Relaxed structures from a DFT study of these cases:
- the Cu-N pair (Cu on Ir's site and interstitial N) in Ir (Fm-3m); 108-site supercell
- Cu on Ir's site in Ir (Fm-3m); 108-site supercell
- interstitial N in Ir (Fm-3m); 108-site supercell

They can include metastable forms, forms that only their symmetry keeps from distorting, and reference structures, such as a clean host or a free molecule. Many lattices were held, and may come from another functional. Learned potentials proposed many of the starting structures, and made any amorphous part.

A supercell with Cu in place of Ir and interstitial N (1 Cu, 107 Ir and 1 N atoms), relaxed in r2SCAN:
109
Lattice="0 -11.5579 0 -11.5579 0 0 0 0 -11.5579" pbc="T T T"
Cu -0.141 -9.772 -9.772
Ir -9.523 -7.597 -9.77
Ir -7.704 -9.642 -9.642
Ir -3.846 -9.633 -9.633
Ir -5.777 -7.707 -9.635
Ir -1.944 -7.706 -9.641
Ir -7.682 -5.755 -9.634
Ir -3.854 -5.776 -9.632
Ir -0.01 -5.778 -9.642
Ir -9.633 -3.85 -9.635
Ir -5.766 -3.84 -9.633
Ir -1.933 -3.85 -9.634
Ir -7.703 -1.928 -9.632
Ir -3.854 -1.927 -9.633
Ir -0.001 -1.919 -9.633
Ir -9.632 -0.018 -9.641
Ir -5.776 -0.006 -9.634
Ir -1.952 -0.025 -9.635
N -10.644 -8.718 -8.718
Ir -5.777 -9.635 -7.707
Ir -1.944 -9.641 -7.706
Ir -7.694 -7.704 -7.704
Ir -3.856 -7.704 -7.704
Ir -9.63 -5.768 -7.704
Ir -5.781 -5.776 -7.707
Ir -1.953 -5.75 -7.702
Ir -7.702 -3.854 -7.707
Ir -0.003 -3.85 -7.707
Ir -3.859 -3.849 -7.702
Ir -9.63 -1.929 -7.704
Ir -5.775 -1.933 -7.702
Ir -1.931 -1.929 -7.704
Ir -7.676 -0.027 -7.702
Ir -3.855 -0.004 -7.704
Ir -0.009 -0.018 -7.706
Ir -9.523 -9.77 -7.597
Ir -0.139 -7.597 -7.597
Ir -7.682 -9.634 -5.755
Ir -3.854 -9.632 -5.776
Ir -0.01 -9.642 -5.778
Ir -9.63 -7.704 -5.768
Ir -5.781 -7.707 -5.776
Ir -7.705 -5.779 -5.779
Ir -3.862 -5.776 -5.776
Ir -0.002 -5.755 -5.755
Ir -9.634 -3.854 -5.776
Ir -5.779 -3.852 -5.779
Ir -1.931 -3.846 -5.773
Ir -7.702 -1.936 -5.776
Ir -3.854 -1.928 -5.781
Ir 0 -1.928 -5.776
Ir -5.773 -0.004 -5.773
Ir -1.928 -0.002 -5.779
Ir -1.953 -7.702 -5.75
Ir -9.629 -0.027 -5.75
Ir -9.633 -9.635 -3.85
Ir -7.702 -7.707 -3.854
Ir -0.003 -7.707 -3.85
Ir -9.634 -5.776 -3.854
Ir -5.779 -5.779 -3.852
Ir -7.705 -3.852 -3.852
Ir -3.856 -3.851 -3.851
Ir -5.778 -1.929 -3.851
Ir -1.929 -1.929 -3.852
Ir -3.855 -0.003 -3.852
Ir -5.766 -9.633 -3.84
Ir -1.933 -9.634 -3.85
Ir -3.859 -7.702 -3.849
Ir -1.931 -5.773 -3.846
Ir -0.001 -3.84 -3.84
Ir -9.628 -1.933 -3.849
Ir -7.699 -0.004 -3.846
Ir -0.002 -0.006 -3.85
Ir -7.703 -9.632 -1.928
Ir -3.854 -9.633 -1.927
Ir -0.001 -9.633 -1.919
Ir -9.63 -7.704 -1.929
Ir -5.775 -7.702 -1.933
Ir -1.931 -7.704 -1.929
Ir -7.702 -5.776 -1.936
Ir -3.854 -5.781 -1.928
Ir 0 -5.776 -1.928
Ir -5.778 -3.851 -1.929
Ir -1.929 -3.852 -1.929
Ir -9.628 -3.849 -1.933
Ir -7.707 -1.928 -1.928
Ir -3.854 -1.927 -1.927
Ir -0.001 -1.927 -1.927
Ir -9.631 -0.004 -1.929
Ir -5.779 -0.003 -1.929
Ir -1.929 -0.003 -1.928
Ir -9.632 -9.641 -0.018
Ir -5.776 -9.634 -0.006
Ir -1.952 -9.635 -0.025
Ir -7.676 -7.702 -0.027
Ir -3.855 -7.704 -0.004
Ir -0.009 -7.706 -0.018
Ir -5.773 -5.773 -0.004
Ir -1.928 -5.779 -0.002
Ir -9.629 -5.75 -0.027
Ir -3.855 -3.852 -0.003
Ir -7.699 -3.846 -0.004
Ir -0.002 -3.85 -0.006
Ir -9.631 -1.929 -0.004
Ir -5.779 -1.929 -0.003
Ir -1.929 -1.928 -0.003
Ir -7.706 -0.002 -0.002
Ir -3.855 -0.003 -0.003
Ir -0.004 -0.025 -0.025

A supercell with Cu in place of Ir and interstitial N (1 Cu, 107 Ir and 1 N atoms), relaxed in r2SCAN:
109
Lattice="0 -11.5579 0 -11.5579 0 0 0 0 -11.5579" pbc="T T T"
Ir -11.556 -7.709 -11.554
Ir -7.57 -9.491 -9.772
Ir -9.781 -0.124 -9.768
Ir -1.928 -11.554 -9.633
Ir -3.839 -9.632 -9.631
Cu -0.008 -9.628 -9.635
Ir -9.635 -7.69 -9.638
Ir -5.745 -7.671 -9.632
Ir -1.922 -7.706 -9.63
Ir -7.708 -5.78 -9.632
Ir -3.843 -5.775 -9.635
Ir -0.005 -5.787 -9.634
Ir -9.633 -3.857 -9.632
Ir -5.771 -3.858 -9.632
Ir -1.932 -3.86 -9.636
Ir -7.702 -1.94 -9.634
Ir -3.845 -1.927 -9.633
Ir -0.036 -1.95 -9.632
Ir -5.767 -0.005 -9.635
N -8.668 -10.593 -8.67
Ir -5.767 -9.629 -7.7
Ir -1.928 -9.63 -7.709
Ir -7.706 -7.697 -7.7
Ir -3.849 -7.7 -7.705
Ir -0.036 -7.669 -7.702
Ir -9.632 -5.776 -7.701
Ir -5.774 -5.777 -7.704
Ir -1.934 -5.773 -7.704
Ir -7.703 -3.857 -7.704
Ir -3.846 -3.86 -7.702
Ir -0.005 -3.856 -7.706
Ir -5.746 -1.961 -7.703
Ir -9.636 -1.935 -7.704
Ir -1.931 -1.932 -7.704
Ir -3.847 -0.003 -7.702
Ir -0.022 -0.009 -7.697
Ir -9.781 -9.495 -7.582
Ir -7.569 -0.139 -7.567
Ir -7.702 -9.629 -5.766
Ir -3.845 -9.63 -5.778
Ir -0.036 -9.632 -5.756
Ir -5.779 -7.705 -5.777
Ir -1.936 -7.699 -5.775
Ir -7.705 -5.776 -5.774
Ir -3.852 -5.778 -5.779
Ir -0.005 -5.771 -5.777
Ir -9.632 -3.855 -5.773
Ir -5.774 -3.861 -5.775
Ir -1.927 -3.853 -5.777
Ir -3.844 -1.931 -5.774
Ir 0 -1.924 -5.781
Ir -9.636 -0.001 -5.77
Ir -1.931 -0.001 -5.773
Ir -9.634 -7.675 -5.747
Ir -7.706 -1.962 -5.744
Ir -5.746 -0.002 -5.744
Ir -7.704 -7.699 -3.851
Ir -3.853 -7.703 -3.851
Ir -5.779 -5.778 -3.852
Ir -3.85 -3.855 -3.851
Ir 0.001 -3.854 -3.852
Ir -9.632 -1.932 -3.85
Ir -1.927 -1.928 -3.852
Ir -9.633 -9.631 -3.848
Ir -5.771 -9.631 -3.848
Ir -1.932 -9.628 -3.845
Ir -0.004 -7.699 -3.844
Ir -9.633 -5.77 -3.848
Ir -1.929 -5.774 -3.85
Ir -7.701 -3.859 -3.847
Ir -5.774 -1.931 -3.844
Ir -7.703 -0.001 -3.849
Ir -3.846 -0.003 -3.845
Ir -0.005 0.001 -3.849
Ir -7.708 -9.631 -1.926
Ir -3.843 -9.628 -1.93
Ir -0.005 -9.629 -1.918
Ir -9.631 -7.698 -1.93
Ir -5.775 -7.699 -1.936
Ir -1.927 -7.705 -1.924
Ir -7.703 -5.771 -1.934
Ir -3.849 -5.777 -1.929
Ir -0.001 -5.782 -1.923
Ir -9.633 -3.857 -1.935
Ir -5.779 -3.854 -1.928
Ir -1.929 -3.856 -1.931
Ir -7.705 -1.931 -1.929
Ir -3.852 -1.926 -1.927
Ir -0.005 -1.928 -1.934
Ir -9.632 -0.004 -1.929
Ir -5.774 -0.001 -1.929
Ir -1.934 -0.002 -1.932
Ir -9.635 -9.625 -0.015
Ir -5.745 -9.631 -0.035
Ir -1.922 -9.634 0
Ir -7.708 -7.67 -0.035
Ir -3.842 -7.701 -0.004
Ir -9.631 -5.776 -0.008
Ir -5.775 -5.769 -0.006
Ir -1.927 -5.781 0
Ir -7.704 -3.854 -0.006
Ir -3.853 -3.854 -0.002
Ir -0.004 -3.862 -0.006
Ir -9.634 -1.958 -0.031
Ir -5.779 -1.928 0
Ir -1.936 -1.93 -0.007
Ir -7.706 -0.006 -0.009
Ir -3.849 0 -0.005
Ir -0.036 -0.004 -0.036

A supercell with Cu in place of Ir and interstitial N (1 Cu, 107 Ir and 1 N atoms), relaxed in r2SCAN:
109
Lattice="0 -11.5579 0 -11.5579 0 0 0 0 -11.5579" pbc="T T T"
Ir -5.812 -9.601 -11.556
Ir -11.527 -3.886 -11.556
N -2.86 -0.934 -10.556
Ir -9.631 -11.553 -9.632
Ir -5.792 -11.555 -9.627
Cu -11.486 -9.56 -9.626
Ir -7.721 -9.627 -9.63
Ir -3.839 -9.618 -9.629
Ir -9.635 -7.709 -9.629
Ir -5.786 -7.704 -9.631
Ir -1.922 -7.705 -9.632
Ir -11.553 -5.794 -9.63
Ir -7.723 -5.796 -9.629
Ir -3.85 -5.788 -9.631
Ir -9.63 -3.859 -9.631
Ir -5.821 -3.895 -9.633
Ir -1.923 -3.866 -9.627
Ir -11.545 -1.913 -9.629
Ir -7.715 -1.924 -9.631
Ir -1.724 -11.356 -9.513
Ir -3.983 -2.057 -9.493
Ir -9.629 -9.632 -7.699
Ir -5.779 -9.631 -7.707
Ir -1.929 -9.591 -7.664
Ir -7.709 -7.706 -7.704
Ir -3.854 -7.702 -7.699
Ir 0 -7.702 -7.699
Ir -9.633 -5.783 -7.704
Ir -5.786 -5.787 -7.7
Ir -1.927 -5.783 -7.701
Ir -7.713 -3.86 -7.7
Ir -3.858 -3.886 -7.673
Ir 0.001 -3.852 -7.707
Ir -9.628 -1.928 -7.699
Ir -5.813 -1.932 -7.673
Ir -1.928 -1.928 -7.697
Ir -11.518 -0.002 -7.664
Ir -7.709 -0.001 -7.701
Ir -3.854 -0.001 -7.697
Ir -11.553 -9.626 -5.776
Ir -7.708 -9.632 -5.782
Ir -3.851 -9.626 -5.78
Ir -9.629 -7.703 -5.777
Ir -5.78 -7.704 -5.777
Ir -1.925 -7.698 -5.774
Ir -7.709 -5.783 -5.777
Ir -3.855 -5.785 -5.772
Ir 0 -5.782 -5.782
Ir -9.631 -3.854 -5.777
Ir -5.784 -3.858 -5.77
Ir -1.926 -3.854 -5.778
Ir -11.552 -1.925 -5.78
Ir -7.711 -1.929 -5.772
Ir -3.854 -1.928 -5.778
Ir -9.624 0.001 -5.774
Ir -5.78 0 -5.778
Ir -1.927 -0.001 -5.777
Ir -9.629 -9.631 -3.853
Ir -5.785 -9.628 -3.86
Ir -1.927 -9.626 -3.855
Ir -7.706 -7.702 -3.856
Ir -3.858 -7.698 -3.857
Ir 0.001 -7.703 -3.853
Ir -9.628 -5.779 -3.856
Ir -5.779 -5.779 -3.853
Ir -1.926 -5.781 -3.862
Ir -11.554 -3.858 -3.86
Ir -7.706 -3.853 -3.853
Ir -3.853 -3.857 -3.855
Ir -9.625 -1.932 -3.857
Ir -5.784 -1.927 -3.855
Ir -1.925 -1.928 -3.857
Ir -11.553 -0.001 -3.855
Ir -7.707 0.001 -3.862
Ir -3.854 0.001 -3.857
Ir -3.848 -9.601 -1.954
Ir -1.927 -3.881 -1.958
Ir -11.527 -1.922 -1.954
Ir -5.808 0 -1.958
Ir -1.922 -11.554 -1.938
Ir -11.556 -9.63 -1.919
Ir -7.715 -9.628 -1.927
Ir -9.63 -7.703 -1.925
Ir -5.784 -7.697 -1.932
Ir -1.927 -7.7 -1.933
Ir -11.554 -5.789 -1.927
Ir -7.707 -5.78 -1.926
Ir -3.852 -5.782 -1.932
Ir -9.623 -3.857 -1.932
Ir -5.779 -3.853 -1.927
Ir -7.708 -1.926 -1.932
Ir -3.856 -1.929 -1.937
Ir -9.627 0 -1.933
Ir -3.981 -11.425 -0.125
Ir -1.793 -2.054 -0.125
Ir -11.538 -11.546 -0.005
Ir -9.627 -9.63 -0.006
Ir -1.914 -9.612 -0.005
Ir -11.557 -7.701 -0.006
Ir -7.714 -7.701 -0.003
Ir -3.854 -7.701 -0.003
Ir -9.628 -5.788 -0.003
Ir -5.786 -5.781 -0.002
Ir -1.928 -5.784 -0.001
Ir -7.707 -3.86 -0.002
Ir -3.86 -3.864 -0.003
Ir -9.627 -1.928 -0.003
Ir -5.79 -1.933 -0.003
Ir -7.71 -0.001 -0.001
